- gas-phase unimolecular decomposition of the MoO2Br cation to MoOBr + O⁺: ωB97M-V//ωB97X-D3(BJ) (remark: not checked against measurements) dissociation energy at 0 K 10.52 eV
- the gas-phase dissociation GeFBr2⁻ → GeFBr⁻ + Br: ωB97M-V//ωB97X-D3(BJ) (remark: not checked against measurements) dissociation energy at 0 K 3.85 eV
- gas-phase dissociation SiF3(NEtMe)⁺ → SiF2(NEtMe) + F⁺: ωB97M-V//ωB97X-D3(BJ) (remark: not checked against measurements) dissociation energy at 0 K 15.64 eV
- gas-phase dissociation Zr(tBu)Cl3⁻ → ZrCl3⁻ + tBu: ωB97M-V//ωB97X-D3(BJ) (remark: not checked against measurements; a ground state's spin is unsure) dissociation energy at 0 K 2.43 eV
- the gas-phase dissociation HfH(NMe2)2⁻ → Hf(NMe2)2⁻ + H: ωB97M-V//ωB97X-D3(BJ) (remark: not checked against measurements) dissociation energy at 0 K 3.08 eV
- gas-phase elimination of atomic chlorine from AlFCl⁺ yielding AlF⁺: ωB97M-V//ωB97X-D3(BJ) (remark: not checked against measurements) dissociation energy at 0 K 4.37 eV
- gas-phase dissociation ZnMe(OMe)⁻ → Zn(OMe) + CH3⁻: ωB97M-V//ωB97X-D3(BJ) (remark: not checked against measurements; the ion is at best metastable) dissociation energy at 0 K 3.03 eV
- the gas-phase dissociation AsH(NH2)⁺ → AsH⁺ + NH2: ωB97M-V//ωB97X-D3(BJ) (remark: not checked against measurements) dissociation energy at 0 K 4.84 eV
- gas-phase dissociation AsH2(OiPr)⁺ → AsH(OiPr)⁺ + H: ωB97M-V//ωB97X-D3(BJ) (remark: not checked against measurements; the ion is at best metastable) dissociation energy at 0 K 1.68 eV
- gas-phase dissociation As(vinyl)3⁺ → As(vinyl)2 + C2H3⁺: ωB97M-V//ωB97X-D3(BJ) (remark: not checked against measurements) dissociation energy at 0 K 3.45 eV
- the gas-phase dissociation RhCl2(OH)⁺ → RhCl2⁺ + OH: ωB97M-V//ωB97X-D3(BJ) (remark: not checked against measurements; a ground state's spin is unsure) dissociation energy at 0 K 2.49 eV
- the gas-phase dissociation BeBr2⁺ → BeBr⁺ + Br: ωB97M-V//ωB97X-D3(BJ) (remark: not checked against measurements) dissociation energy at 0 K 2.16 eV
- the gas-phase dissociation BH(OH)⁻ → B(OH) + H⁻: ωB97M-V//ωB97X-D3(BJ) (remark: not checked against measurements) dissociation energy at 0 K 1.58 eV
- Cl⁻ formation from gas-phase BaCl⁻ by Ba atom loss: ωB97M-V//ωB97X-D3(BJ) (remark: not checked against measurements) dissociation energy at 0 K 1.98 eV
- gas-phase dissociation Nb(NtBu)Br2⁻ → NbBr2 + NtBu⁻: ωB97M-V//ωB97X-D3(BJ) (remark: not checked against measurements) dissociation energy at 0 K 6.88 eV
- gas-phase unimolecular decomposition of the PtBr(CO) cation to Pt(CO) + Br⁺: ωB97M-V//ωB97X-D3(BJ) (remark: not checked against measurements) dissociation energy at 0 K 4.77 eV